According to r²SCAN, the (110) surface plane of Mg2Sc3Ni2 (No. 65) (slab thickness = 7.2 Å) has a DOS near E_F (about ±0.2 eV) of 0.998 states/eV per atom, a spin polarisation near the Fermi level of 7.79 % and a largest atomic spin magnetic moment of 0.503 μ_B.
According to GGA-PBEsol, the (110) surface plane of ZrCu2Zn (No. 225) (slab thickness = 6.5 Å) has a DOS near E_F (about ±0.2 eV) of 0.717 states/eV per atom.
According to DFT-LDA, Ti2PtAgAl2 (No. 187) has a DOS near E_F (about ±0.2 eV) of 0.846 states/eV per atom.
According to GGA-PBEsol, the (100) surface plane of HfTaGe (No. 129) (slab thickness = 9.5 Å) has a DOS near E_F (about ±0.2 eV) of 0.787 states/eV per atom.
According to GGA-PBEsol, Ca2Mg3La (No. 123) has a DOS near E_F (about ±0.2 eV) of 1.014 states/eV per atom.
At the DFT-LDA level, CuAl3 (No. 166) shows a DOS near E_F (about ±0.2 eV) of 0.365 states/eV per atom.
According to r²SCAN+SOC, the (100) surface of LuPb2 (I4/mmm) (9.6 Å film) has a DOS near E_F (about ±0.2 eV) of 0.852 states/eV per atom.
At the HSE level, the (10-10) surface of Sc4Ru3Ga (R-3m) (3.9 Å film) shows a DOS near E_F (about ±0.2 eV) of 0.412 states/eV per atom.
According to OFR2, RuIr2Si2 (No. 164) has a DOS near E_F (about ±0.2 eV) of 0.541 states/eV per atom.
At the r²SCAN level, the (10-10) surface of WTi2O6 (P-31m) (12.9 Å film) shows a DOS near E_F (about ±0.2 eV) of 0.333 states/eV per atom, a spin polarisation near the Fermi level of 89.75 % and a largest atomic spin magnetic moment of 0.681 μ_B.
According to r²SCAN, the (10-10) surface plane of Ti3Cu4Si2 (No. 189) (slab thickness = 10.5 Å) has a DOS near E_F (about ±0.2 eV) of 0.584 states/eV per atom.
According to HSE, the (010) surface plane of Sc3In2Te6 (No. 12) (slab thickness = 12.3 Å) has a DOS near E_F (about ±0.2 eV) of 0.326 states/eV per atom.
According to HSE, Ti6MoCu (No. 139) has a DOS near E_F (about ±0.2 eV) of 0.832 states/eV per atom.
According to r²SCAN, a (100)-oriented slab of CaCu9Cd2 (thickness of about 8 Å, with substitution of the outermost Cd by Hg) has a DOS near E_F (about ±0.2 eV) of 0.367 states/eV per atom.
According to HSE, a (10-10)-oriented slab of ScAuSn (about 8 Å thick, orientation given in the ordered crystal's axes, with copper in place of the outermost gold) has a DOS near E_F (about ±0.2 eV) of 0.394 states/eV per atom.
According to r²SCAN+SOC, the (110) surface plane of Heusler HfPd2Sn (No. 225) (slab thickness = 4.6 Å) has a DOS near E_F (about ±0.2 eV) of 0.658 states/eV per atom.
According to WC, the (11-20) surface plane of TiTaC (No. 156) (slab thickness = 7.6 Å) has a DOS near E_F (about ±0.2 eV) of 0.768 states/eV per atom.
According to vdW-DF-cx, the (101) surface plane of VIr3In2 (No. 123) (slab thickness = 5.6 Å) has a DOS near E_F (about ±0.2 eV) of 0.728 states/eV per atom.
According to OFR2, the (110) surface plane of BaPdZn2 (No. 63) (slab thickness = 11.8 Å) has a DOS near E_F (about ±0.2 eV) of 0.496 states/eV per atom.
At the DFT-LDA level, a (100) film of YCu2Si2 (about 8 Å thick, with Au for the outermost Cu) shows a DOS near E_F (about ±0.2 eV) of 0.464 states/eV per atom.
According to TASK, the (110) surface of MnAl4 (I4/m) (4.4 Å film) has a DOS near E_F (about ±0.2 eV) of 0.333 states/eV per atom, a spin polarisation near the Fermi level of -18.20 % and a largest atomic spin magnetic moment of 3.556 μ_B.
At the r²SCAN level, the (10-10) surface of La3AgAl3Ge2 (P-62m) (18.9 Å film) shows a DOS near E_F (about ±0.2 eV) of 0.434 states/eV per atom.
According to HSE, Ti4CrAlC2 (No. 187) has a DOS near E_F (about ±0.2 eV) of 0.357 states/eV per atom, a spin polarisation near the Fermi level of 29.34 % and a largest atomic spin magnetic moment of 3.300 μ_B.
At the mTASK level, the (110) surface of Ca3Mg2Al (P4/mmm) (8.1 Å film) shows a DOS near E_F (about ±0.2 eV) of 0.589 states/eV per atom.
At the HSE level, the (11-20) surface of Mg2YPd4Al (R-3m) (4.5 Å film) shows a DOS near E_F (about ±0.2 eV) of 0.390 states/eV per atom.
At the HSE level, a (100) film of Mg6AuGa (about 7 Å thick ({110} on the underlying tetragonal axes), with Cd for the outermost Mg) shows a DOS near E_F (about ±0.2 eV) of 0.269 states/eV per atom.
At the DFT-LDA level, Fe4Co5 (No. 139) shows a DOS near E_F (about ±0.2 eV) of 1.025 states/eV per atom, a spin polarisation near the Fermi level of -70.86 % and a largest atomic spin magnetic moment of 2.675 μ_B.
According to r²SCAN, the (010) surface plane of CoAl2Si2 (No. 12) (slab thickness = 3.7 Å) has a DOS near E_F (about ±0.2 eV) of 0.566 states/eV per atom.
According to SCAN+rVV10, Hf2Zr7 (No. 189) has a DOS near E_F (about ±0.2 eV) of 1.063 states/eV per atom.
At the r²SCAN+SOC level, the (10-10) surface of IrPt2 (P-3m1) (16.7 Å film) shows a DOS near E_F (about ±0.2 eV) of 1.322 states/eV per atom.
At the r²SCAN level, the (100) surface plane of LaPd5Ag2 (No. 139) (slab thickness = 10.4 Å) (remark: doubtful) shows a DOS near E_F (about ±0.2 eV) of 0.281 states/eV per atom.
At the HSE level, the (11-20) surface plane of Sc4Pt2AuAg (No. 166) (slab thickness = 7.0 Å) shows a DOS near E_F (about ±0.2 eV) of 0.483 states/eV per atom.